At the rev-vdW-DF2 level, C2H5 adsorbed on Ru(0001) with an O precoverage of 9.8 nm⁻² (surface cell area 1.02 nm²) (remark: this method missed its lab check on clean surfaces; the layer rearranges into a higher form than its reference, and a lower one may exist) shows a formation energy referenced to gas-phase CH4 and H2 of 1.22 eV and a change in adsorbate binding energy from the clean surface (positive = weakened, negative = strengthened) of 0.48 eV.
At the r2SCAN+rVV10//rev-vdW-DF2 level, SiH2OC(CH3)(CHC(CH3)(O)) on the (100) surface of rhodium (remark: the same calculation in rev-vdW-DF2 missed its lab check; some starts fell apart, so it may be short-lived) shows a ΔE_form (ref. CH4(g), H2O(g), SiH4(g), H2(g)) of 2.10 eV.
According to HISS, an O vacancy near the interface of amorphous Al2O3 on bixbyite In2O3(001) (5.1 Å into the amorphous Al2O3 from interface 2, at a site bonded to 3 Al, Fermi level at the VBM of bixbyite In2O3, against O2 molecules) (remark: one site in one model; a nearby site is lower; a lower state of another sort isn't counted; the defect moves or rebonds away from this site; a lower structure may be missing; not checked against measurements) has an E^f (q = +2) of -2.37 eV.
At the RPBE//rev-vdW-DF2 level, atomic H adsorbed on Ru/Si-terminated CsCl-type RuSi(110) precovered with 2.1 tmm per nm² (0.97 nm² cell, tmm: trimethylenemethane) (remark: the same calculation in rev-vdW-DF2 missed its lab check on clean surfaces) shows a formation energy relative to H2(g) of -0.16 eV and a change in adsorbate binding energy from the clean surface (positive = weakened, negative = strengthened) of -0.07 eV.
According to optB88-vdW//rev-vdW-DF2, HCOO adsorbed on Ir(211) with a precoverage of 9.1 CO nm⁻² (surface cell area 1.09 nm²) (remark: the same calculation in rev-vdW-DF2 missed its lab check on clean surfaces) has a formation energy E_f with respect to gaseous H2O, CH4 and H2 of 1.13 eV and a change in adsorbate binding energy from the clean surface (positive = weakened, negative = strengthened) of 0.81 eV.
According to r²SCAN, near-interface O vacancy in Al2SiO5/GaN(0001) (2.6 Å from the Ga-face GaN (0001) interface (interface 1) into the amorphous Al2SiO5, bonded to 2 Si, EF at the GaN VBM, O2-molecule reservoir) (remark: one site in one model; a nearby site is lower; a lower state of another sort isn't counted; not checked against measurements) has an E^f (q = 0) of 5.65 eV.
According to HSE, a Si vacancy near the interface of Al2O3 on Si(001) (0.4 Å into the Si from interface 2, the lower (001) face of Si against Al2O3, at a site bonded to 2 O + 2 Si, Fermi level at the VBM of Si, against Si) (remark: one site in one model; includes a wider rearrangement of the stack; not checked against measurements) has an E^f (q = -2) of 4.56 eV.
At the RPBE//rev-vdW-DF2 level, adsorbed SiCl3 on Si-terminated NiSi2(111) carrying 15.6 pre-adsorbed Ni per nm² (surface cell area 1.15 nm²) (remark: the same calculation in rev-vdW-DF2 missed its lab check on clean surfaces) shows a formation energy E_f with respect to gaseous HCl, SiH4 and H2 of -2.83 eV and a change in adsorbate binding energy from the clean surface (positive = weakened, negative = strengthened) of -0.52 eV.
According to r²SCAN, interstitial C near the interface of SiO2 on 4H-SiC(1-100) (1.1 Å into the amorphous SiO2 from interface 1, bonded to 1 C + 1 O at charge +2, bonded to 1 O at charge -2, Fermi level at the VBM of 4H-SiC, against graphite) (remark: one site in one model; includes a wider rearrangement of the stack; not checked against measurements) has an E^f (q = +2) of 0.50 eV.
At the optB88-vdW//rev-vdW-DF2 level, SiH2Cl adsorbed on Si-terminated Mo3Si(110) precovered with 7.4 Br per nm² (1.35 nm² cell) (remark: the same calculation in rev-vdW-DF2 missed its lab check on clean surfaces) shows a formation energy E_f with respect to gaseous SiH4, HCl and H2 of -0.37 eV and a change in adsorbate binding energy from the clean surface (positive = weakened, negative = strengthened) of 1.56 eV.
At the rev-vdW-DF2 level, Ni(cyclo[C(CHCH3)CHCHCHCH])(EtCp) adsorbed on Ni/Si-terminated NiSi(111) precovered with 1.3 (EtCp) per nm² (surface cell area 1.54 nm²) (remark: this method missed its lab check on clean surfaces) shows a ΔEf (vs. Ni(s), CH4(g), H2(g)) of 12.68 eV.
According to DD-PBE0, an intact N2 molecule in the interstitial space of amorphous In–Ga–Zn oxide (In/Ga/Zn = 5/1/6) (void-adjacent site where it sits as molecular N2 in charge state 0, neither N bonded to a metal, EF at the CBM, relative to N2 gas) (remark: a learned potential made the glass; not checked against measurements; without dispersion; one site in one model; includes a lasting rearrangement of the glass) has a defect formation energy E^f[X^q] for q = 0 of 1.31 eV.
At the r²SCAN level, an O vacancy near the interface of GeO2 on Ge(001) (1.9 Å into the amorphous GeO2 from interface 1, at a site bonded to 2 Ge, Fermi level at the VBM of Ge, against O2 molecules) (remark: one site in one model; not checked against measurements) shows an E^f (q = 0) of 2.92 eV.
According to rev-vdW-DF2, cyclo[CCCHCHCH] adsorbed on Pt(111) (remark: this method missed its lab check) has a formation energy referenced to gas-phase CH4 and H2 of 6.30 eV.
At the r2SCAN+rVV10//rev-vdW-DF2 level, surface-bound Al(CH3)2Cl2 on aluminum-terminated NiAl(100) (remark: the same calculation in rev-vdW-DF2 missed its lab check; some starts fell apart, so it may be short-lived) shows a formation energy relative to Al(s), CH4(g), HCl(g) and H2(g) of -3.55 eV.
According to HISS, interstitial-type O defect near the boundary of non-crystalline Al2O3 on non-crystalline SiO2 (0.7 Å into the amorphous SiO2 from interface 2, bonded to 1 Al + 1 Si at charge +1, bonded to 1 Al + 1 Si at charge -2, Fermi level at the VBM of amorphous Al2O3, against O2 molecules) (remark: one site in one model; the defect moves or rebonds away from this site; not checked against measurements) has an E^f (q = +1) of 0.32 eV.
At the r2SCAN+rVV10//rev-vdW-DF2 level, CHNH2 adsorbed on Si-terminated Mo5Si3(110) (remark: the same calculation in rev-vdW-DF2 missed its lab check) shows a formation energy E_f with respect to gaseous CH4, NH3 and H2 of 0.84 eV.
According to HSE06 (relaxed in HSE06), the O2 interstitial in amorphous InGaZnO4 with a low mass density of 4.75 g cm⁻³ (adjacent to a void, where the 0 charge state is a spin-triplet O2 molecule with one O coordinated to Zn at 2.42 Å and the other to no cation, EF at the conduction band edge, with respect to gaseous O2) (remark: a learned potential made the glass; not checked against measurements, and a related check on crystals missed; without dispersion; one site in one model) has a defect formation energy E^f[X^q] for q = -1 of -0.50 eV and a defect formation energy E^f[X^q] for q = -2 of -0.84 eV.
According to HISS, W on In's site near the interface of amorphous HfO2 on amorphous In3GaZn2O8 (0.7 Å into the amorphous In3GaZn2O8 from interface 2, at a site bonded to 6 O, Fermi level at the VBM of amorphous In3GaZn2O8, against bcc W and tetragonal In) (remark: one site in one model; not converged with the cell's size; a hybrid's energy for a metal is a doubtful reference; not checked against measurements) has an E^f (q = +2) of -6.28 eV.
At the optB88-vdW//rev-vdW-DF2 level, Mo(NH3)P(PF3) adsorbed on Mo/N-terminated β-Mo2N(001) (remark: the same calculation in rev-vdW-DF2 missed its lab check; some starts fell apart, so it may be short-lived) shows a ΔEf (vs. Mo(s), HF(g), PH3(g), NH3(g), H2(g)) of -5.22 eV.
According to HISS, near-interface N_Si in the SiO2/Si(001) system (1.5 Å into the Si from interface 2, at a site bonded to 2 O + 2 Si, Fermi level at the VBM of Si, against N2 molecules and Si) (remark: one site in one model; includes a wider rearrangement of the stack; its rebonding leaves an atom further out short of a bond; not checked against measurements) has an E^f (q = +1) of 2.47 eV and an E^f (q = 0) of 2.51 eV.
At the HISS level, interstitial O near the interface of SiO2 on Si0.75Ge0.25(110) strained to Si (1.8 Å into the Si0.75Ge0.25 from interface 1, bonded to 2 Si at charge 0, bonded to 2 Si at charge -2, Fermi level at the VBM of Si0.75Ge0.25, against O2 molecules) (remark: one site in one model; not checked against measurements) shows an E^f (q = 0) of -3.31 eV, an E^f (q = -1) of -0.43 eV and an E^f (q = -2) of 1.27 eV.
According to HISS, near-interfacial Si_i defect in a SiO2/Si3N4 stack (2.3 Å into the amorphous Si3N4 from interface 1, bonded to 2 N at charge +2, bonded to 1 N + 3 Si at charge -2, Fermi level at the VBM of amorphous Si3N4, against Si) (remark: one site in one model; not checked against measurements) has an E^f (q = 0) of 2.69 eV.
According to rev-vdW-DF2, Hf(cyclo[C(CH2)CHCHCHCH])(CH3O)(MeCp)(CH3) adsorbed on Si-terminated HfSi(210) (axes b < c < a) (remark: this method missed its lab check; an adsorbate's ring lies on the surface, and has nearly left its metal) has a formation energy relative to Hf(s), CH4(g), H2O(g) and H2(g) of 9.63 eV.